Ba2YNi4O8 (Cmmm) by GGA-PBE → calculated band-gap energy 0.00 eV